We ran DFT (PBEsol) on the band of the Si-N stretch of N bonded to two C, Hf and Si (mixed with the symmetric Si-C stretch of CH3 bonded to Si; symmetric N-C stretch of CH3 bonded to N; one mode per cell) at the reacting site after the step SiMe2(NMe2)2 → SiMe2(NMe2)* + NMe2* on (-111)-oriented monoclinic HfO2 with a bare surface (computational cell 1.3 nm² in area) (remark: such values missed their lab check in r2SCAN+rVV10; the product may have lower forms) and found that its ν̃_harm is 589 cm-1.
When Zn on Si's site in 3C-SiC (F-43m) (3C polytype, charge -1, spin 1/2, about C3v symmetry, nucleus: Zn with 4 C at 2.01 to 2.19 Å, part of the defect, 2.19 Å from the atom with the most spin) is calculated with r2SCAN on HSE06 geometries, the zinc-67 nuclear quadrupole coupling constant (NQCC) is 48.3 MHz and the local spin population from Voronoi analysis is 0.076 electrons.
We ran PBE0-D3(BJ)/SMD//B3LYP-D4 with no outer waters on the aqueous conversion of [Sn(C10H12N2O8)(H2O)2] (square antiprismatic, singlet, ligand bound by 2 amine N and 4 carboxyl O) to [Sn(C10H12N2O8)(H2O)] (pentagonal bipyramidal, singlet, ligand bound by 2 amine N and 4 carboxyl O) (balanced by liquid water; ligand, in any protonation state: ethylenediaminetetraacetate) (remark: not checked against measurements) and found that its Gibbs energy change under standard-state conditions at 25 °C is -27.4 kJ mol⁻¹.
When an ordered monolayer of the thiol C6HF5S (R-SH → RS* + H*, R = pentafluorophenyl, H* on a surface anion) on clean (10-10) facet of AlN (surface density 3.24 molecules per nm², 2 in each cell) is calculated with r2SCAN+rVV10 on rev-vdW-DF2 geometries (remark: this kind of calculation missed its lab check; such changes were mostly too negative), the work function shift ΔΦ on coating (vacuum-level step, excluding band bending) is 0.61 eV.
We ran ωB97M-V/C-PCM//B3LYP-D4 on the cleavage of the Ge–O bond of the germanium silicate cluster model GeF3-OSi(OH)3 by HF2⁻ in water (3 added explicit waters, c(etchant) = 1 mol/L, along the associative path) (remark: this method missed its lab check; no saddle was found, so a constrained structure stands in for it) and found that its G(TS1) − G(separated reactants) for Ge–F bond formation with H transfer at 25 °C is 7.0 kJ mol⁻¹.
When the reaction Ir(CH2CHCHCH2)(Cp)* → Ir(Cp)* + CH2CHCHCH2* on Ir(111) precovered with 5.6 NH per nm² (slab area 1.61 × 10⁻¹⁴ cm² per cell) is calculated with harmonic transition-state theory on optB88-vdW//rev-vdW-DF2 (remark: the same calculation in rev-vdW-DF2 missed its lab check on clean surfaces' barriers; the layer rearranges into a lower form than its reference; the layer has a lower arrangement that the search missed; counts from the reactant's rearranged layer; the top may be too high, as its layer is in a higher form than the reactant's; the search may have missed a lower arrangement of the layer; DFT didn't follow the whole path; may be too fast, as any rise to the separated fragments isn't counted), the log10 of the forward rate constant in s⁻¹ at 200 °C is -10.4, the log10 of the forward rate constant in s⁻¹ at 300 °C is -6.2 and the log10 of the forward rate constant in s⁻¹ at 400 °C is -3.2.
When an O atom (bonded to 1 In and 2 Ga at 1.86 to 2.06 Å) in amorphous In-Ga oxide (In:Ga = 1:2) (defect-free, quenched sample 4) is calculated with r2SCAN meta-GGA (remark: such values missed their lab check; a learned potential made the glass), the C_Q (e²qQ/h) of ¹⁷O is 4.48 MHz and the asymmetry η_Q of the quadrupole coupling tensor is 0.30.
When the F-43m ZnTe host with phosphorus incorporated at 1.56% of the tellurium lattice positions (2.8×10²⁰ cm⁻³) (periodic impurity array (q = 0), undoped r2SCAN+rVV10 latt. params., w/o SOC) is calculated with LAK on r2SCAN geometries (remark: not checked against measurements), the undoped-host L-valley offset E_L − E_c is 0.255 eV and the change in L-valley energy upon doping, measured from the conduction band edge is 0.010 eV.
We ran HSE06 on r2SCAN geometries on an In atom (bonded to 6 O at 2.14 to 2.32 Å) in a-InGaZnO (In:Ga:Zn = 5:1:6) (pristine, quenched model 5) (remark: such values missed their lab check, which had only other elements; a learned potential made the glass) and found that its indium-115 quadrupolar coupling C_Q is 170 MHz.
We ran r2SCAN on r2SCAN+rVV10 geometries on the reaction Ti-O + H2 → Ti-H + H-O of one molecule with one Ti-O bond in SrTiO3 glass (at one 1.8 Å bond picked as typical, with the attacked Ti bonded to 4 O, and the leaving O to 1 Ti and 4 Sr at angles of 83°, 86°, 106° and 120° to the bond) (remark: the same calculation in r2SCAN+rVV10 missed its lab check on reaction energies; a learned potential made the glass; other bonds change too; the search is unsure in glasses with a metal; reducing the cations instead may be far more favourable; the attacked bond doesn't fully break) and found that its Δ_rE relative to the infinitely separated molecule and glass, negative if exoergic is 1.50 eV.
When the decomposition of SiH2I2* to SiHI2* + H* over Co/Si-terminated CoSi(100) in the presence of coadsorbed CH2CHCH2 (3.4 nm⁻²) (slab area 1.17 × 10⁻¹⁴ cm² per cell) is calculated with harmonic transition-state theory on RPBE//rev-vdW-DF2 (remark: the layer rearranges into a higher form than its reference, and a lower one may exist; it may split as it lands; the reactant is unbound in this method, so this means little), the log10 of the forward rate constant in s⁻¹ at 200 °C is 13.0, the log10 of the forward rate constant in s⁻¹ at 300 °C is 13.1 and the log10 of the forward rate constant in s⁻¹ at 400 °C is 13.1.
When aluminum incorporated on the titanium sublattice paired with fluorine incorporated on the oxygen sublattice (Al(Ti)–F(O)) in rutile (TiO2) (charge -1, spin 1/2, about C1 symmetry, nucleus: Ti with 6 O at 1.98 to 2.04 Å, with the most spin) is calculated with HSE06 hybrid DFT, the local spin population from Voronoi analysis is 0.733 electrons, the s-orbital spin population in the atom's PAW sphere is 0.007 electrons, the p contribution to the site's PAW-sphere spin magnetisation is 0.006 electrons and the d contribution to the site's PAW-sphere spin magnetisation is 0.712 electrons.
We ran HISS on gold incorporated on the zirconium sublattice (Au(Zr)) in monoclinic ZrO2 (P21/c) (net spin moment: 1 μB for charge -2, 0 μB for charge -3, metastable defect configuration for charge -3) (remark: this method missed its lab check) and found that its (−2/−3) charge transition level above the VBM is 4.36 eV and its (−2/−3) charge transition level below the CBM is 1.77 eV.
We ran HSE06 hybrid DFT on a Zr atom (bonded to 6 O at 2.12 to 2.29 Å; 2.1 Å from the defect's centre; 1.4 Å into the orthorhombic Hf0.5Zr0.5O2 from the interface) at an O vacancy (charge -1; spin moment 1 μB; at the interface) in a stack of o-Hf0.5Zr0.5O2(100)/a-Al2O3 heterostructure (remark: one small model of the interface; the alloy is an ordered stand-in) and found that its ground-state Zr partial charge from intrinsic atomic orbitals is 1.18 e.
We ran optB86b-vdW on r2SCAN geometries on potassium impurity atoms dissolved in hexagonal NbSi2 (P6222) (chemical-potential range limited by precipitation of the pure elements or by vacancies forming spontaneously, without other compounds as competing phases) (remark: the same calculation in r2SCAN missed its lab check) and found that its Q (V_Si mechanism, equilibrium, Nb-rich, from the most stable site) is 1.92 eV and its activation energy for Si-vacancy-mediated diffusion at equilibrium under Si-rich conditions, referenced to the most stable site is 3.63 eV.
We ran ωB97M-V/SMD//B3LYP-D4 with 12 explicit outer waters on aqueous [MnI(H2O)5]⁺ (octahedral, sextet) and found that its net intrinsic atomic orbital charge of the outer-sphere water molecules is 0.36 e.
We ran PBEsol ΔSCF on r2SCAN+rVV10 geometries on a C atom (bonded to 3 H and C; one of 3 alike) of intact adsorbed Y(EtCp)3 on α-cristobalite SiO2(101) with 4.9 Q³ silanols/nm² (adsorbate coverage of 0.61 per nm²) (remark: not checked against measurements) and found that its core-level C 1s binding-energy shift (relative to C bonded to 3 H and C in gaseous Y(EtCp)3, a mean over 3 such atoms) is -0.40 eV.
When H2* → 2 H* on aluminum/nickel-terminated NiAl(110) precovered with 4.3 N(CH3)2* per square nanometre (slab area 0.94 × 10⁻¹⁴ cm² per cell) is calculated with RPBE//rev-vdW-DF2 (remark: not checked against measurements), the surface reaction energy ΔE, each adsorbate in its own cell is -0.56 eV.
We ran r2SCAN meta-GGA on a substitutional arsenic impurity paired with a substitutional antimony impurity (As(Ge)–Sb(Ge)) in Ge-I (experimental lattice constants, q = 0) (remark: such values missed their lab check; one k-point can split like atoms by about 0.3 eV) and found that its average change in germanium 2p binding energy from its perfect-crystal value for 3 atoms 2.7 Å from the defect center (initial-state approximation) is 0.06 eV, its average change in germanium 2p binding energy from its perfect-crystal value for 3 atoms 3.8 Å from the defect center (initial-state approximation) is 0.02 eV, its average change in germanium 2p binding energy from its perfect-crystal value for 3 atoms 4.0 Å from the defect center (initial-state approximation) is 0.07 eV, its average change in germanium 2p binding energy from its perfect-crystal value for 3 atoms 4.3 Å from the defect center (initial-state approximation) is -0.12 eV, its average change in germanium 2p binding energy from its perfect-crystal value for 3 atoms 5.0 Å from the defect center (initial-state approximation) is -0.02 eV and its average change in germanium 2p binding energy from its perfect-crystal value for 3 atoms 6.4 Å from the defect center (initial-state approximation) is -0.14 eV.
When an O atom (bonded to 2 In and 2 Ga; 2.93 Å from the defect) at an O vacancy with one H 2.6 Å away (charge -1; as H on metal; the missing O was bonded to 3 In; the metals nearest to the vacant site are In at 1.6 Å, In at 2.2 Å, In at 2.5 Å, In at 2.8 Å and Ga at 3.0 Å) in amorphous indium gallium oxide with an atomic In:Ga ratio of 3:1 is calculated with LAK on r2SCAN geometries (remark: such values missed their lab check; a learned potential made the glass; it may ionize in a larger cell; metals trap two of the electrons, and in HSE06 such forms are almost never as stable as charge +1), the C_Q (e²qQ/h) of ¹⁷O is 3.16 MHz.
We ran RPBE//rev-vdW-DF2 on CH3CH2I(ads) → C2H5(ads) + I(ads) on acetylacetonate-covered Ru(0001) (2.5 ligands/nm²) (1.59 nm² cell, acac: acetylacetonate) and found that its reverse barrier referenced to the products adsorbed separately is 2.64 eV.
When interstitial Ir in zinc-blende GaAs (F-43m) (charge +2, spin 1/2, about Cs symmetry, nucleus: As with 4 Ga at 2.45 to 2.46 Å, 6.19 Å from the atom with the most spin, mean of 2 alike) is calculated with HSE06 hybrid DFT, the ⁷⁵As NQCC is 10.2 MHz, the asymmetry of the EFG tensor is 0.58, the local spin population from Voronoi analysis is 0.019 electrons, the s-orbital spin population in the atom's PAW sphere is 0.002 electrons and the p contribution to the site's PAW-sphere spin magnetisation is 0.009 electrons.
When boron trapped by the silicon vacancy in hexagonal TaSi2 (P6222) (B coordinated by 7 Si and 5 Ta) is calculated with PBEsol on rescaled r2SCAN geometries (remark: not checked against measurements), the interstitial B–vacancy binding energy without zero-point correction (positive = attractive) is 2.34 eV and the E_b(B–vacancy) for interstitial B (positive = bound, incl. r²SCAN ZPE) is 2.40 eV.
When an O atom (neighbours In at 2.02 Å (which has 4 O), In at 2.09 Å (5 O), In at 2.12 Å (4 O); 3.28 Å from the defect) at interstitial H (charge -1; as H on metal; nearest metals In at 1.8 Å, In at 2.0 Å, Ga at 2.7 Å, In at 3.5 Å and In at 3.6 Å) in amorphous In-Ga oxide (In:Ga = 2:1) is calculated with HSE06 ΔSCF on r2SCAN geometries (remark: not checked against measurements; a learned potential made the glass; usually not the lowest form at this charge; includes a lasting rearrangement of the glass; without the cell's charged background, about 0.2 eV higher per unit of positive charge), the O 1s BE shift vs. mean O BE of the defect-free film is 0.58 eV.
When scandium incorporated on the hafnium sublattice paired with tantalum incorporated on the hafnium sublattice (Sc(Hf)–Ta(Hf)) in ordered Hf0.5Zr0.5O2 (Pc) (ordered alloy, ground-state structure in each charge state) is calculated with DD-r2SCAN (remark: not checked against measurements), the V_rel (q = -1, E_F = VBM) is -0.4 Å^3 and the V_rel (q = -1, E_F = CBM) is -2.5 Å^3.
When the dissociation of adsorbed MoO2Br2 into adsorbed MoO2Br and Br on the Cl-covered, Si-terminated Mo3Si(110) surface (7.4 Cl nm⁻²) (slab area 1.35 × 10⁻¹⁴ cm² per cell) is calculated with optB88-vdW//rev-vdW-DF2 (remark: the same calculation in rev-vdW-DF2 missed its lab check on clean surfaces' barriers; the layer rearranges into a higher form than its reference, and a lower one may exist; the barrier may be far too high, as the top wasn't joined to the reactant; no saddle, as the path falls straight to the products), the energy barrier of the proposed pathway from the adsorbed reactant is 0.91 eV and the maximum energy along the proposed reaction path, relative to the gas-phase reactant is -0.55 eV.
We ran G0W0@ωB97X-D3(BJ)//ωB97X-D3(BJ) on gaseous Ti(NMe2)3 (name: tris(dimethylamido)titanium) (remark: not checked against measurements) and found that its E_B of occupied level 7 (numbered from the HOMO, degenerate levels grouped) is 12.9 eV, its E_B of occupied level 8 (numbered from the HOMO, degenerate levels grouped) is 13.6 eV, its E_B of occupied level 9 (numbered from the HOMO, degenerate levels grouped) is 14.8 eV, its E_B of occupied level 10 (numbered from the HOMO, degenerate levels grouped) is 15.2 eV, its E_B of occupied level 11 (numbered from the HOMO, degenerate levels grouped) is 15.9 eV and its E_B of occupied level 12 (numbered from the HOMO, degenerate levels grouped) is 19.6 eV.
We ran r2SCAN meta-GGA on Si diffusion along the Al(111)/Ti-terminated TiN(111) coincidence interface (13:12 surface unit cells, twist angle 16.1°, in-plane strain in TiN of -1.7% and -1.7%) (remark: this method missed its lab check; an idealized interface; may depend on the cell's width) and found that its minimum activation energy over directions, referenced to bulk diffusion is 0.19 eV and its Q_gb,min − Q_bulk + E_seg is -0.44 eV.
We ran r2SCAN meta-GGA on an O atom (bonded to 2 In and 2 Zn; 3.59 Å from the defect) at an O vacancy (charge 0; the missing O was bonded to 3 In and 1 Zn; nearest metals In at 2.2 Å, In at 2.3 Å, Zn at 2.4 Å, Zn at 3.2 Å and Zn at 3.2 Å) in a-InGaZnO (In:Ga:Zn = 2:1:3) (remark: not checked against measurements; a learned potential made the glass; it may ionize in a larger cell; includes a lasting rearrangement of the glass; with the core hole its sign may differ) and found that its initial-state O 1s binding energy relative to the average for oxygen in the defect-free film is 0.31 eV and its initial-state O 1s core-level binding energy shift relative to the same atom in the defect-free structure is 0.32 eV.
When antimony incorporated on the tin sublattice paired with a tin-site vacancy (Sb(Sn)–V(Sn)) in tetragonal rutile SnO2 (ground-state configuration in each charge state) is calculated with HSE06 hybrid DFT (remark: the supercell may bias an open shell's anisotropy; not checked against measurements), the (-2/-3) charge transition level above the VBM at -1.5% hydrostatic volume change is 2.140 eV, the (-2/-3) charge transition level above the VBM at +1.5% hydrostatic volume change is 2.096 eV, the Fermi level above E_V at which the stable charge state changes between -2 and -3, with -2% biaxial strain in the (001) plane is 2.146 eV, the Fermi level above E_V at which the stable charge state changes between -2 and -3, with +2% biaxial strain in the (001) plane is 2.104 eV, the (-2/-3) charge transition level above the VBM at -1% strain under uniaxial stress along [100], most favorable defect orientation is 2.131 eV and the (-2/-3) charge transition level above the VBM at +1% strain under uniaxial stress along [100], most favorable defect orientation is 2.126 eV.
We ran DD-PBE0 on HSE06 geometries on Na on Mg's site next to Ti on Mg's site in MgO (Fm-3m) (charge 0, spin 1/2, about Cs symmetry, nucleus: Mg with 6 O at 2.08 to 2.13 Å, 2.98 Å from the atom with the most spin, mean of 2 alike) (remark: the isotropic part lacks core polarization) and found that its ²⁵Mg isotropic hyperfine coupling constant is -0.36 MHz and its anisotropic ²⁵Mg hyperfine coupling constant b (A∥ = a + 2b) is -0.16 MHz.
When Y/W co-substituted HfO2 (monoclinic, P21/c) with cation fractions of 12.5% and 6.25%, respectively (zero pressure, one Hf26Y4W2O64 SQS) is calculated with HSE06 hybrid DFT (remark: not checked against measurements), the calculated bandgap (counting any defect levels) is 3.9 eV.